Simulation summary

compound  symmetry  functional  relative permittivity εr (electronic contribution, averaged over directions)  polarization-averaged long-wavelength refractive index  double refraction (ne − no)
spinel GeSi2N4  -  PBEsol  5.712  2.390  0.000
strontium titanium tin oxide Sr2TiSnO6  I4/m  PBE  4.998  2.236  0.018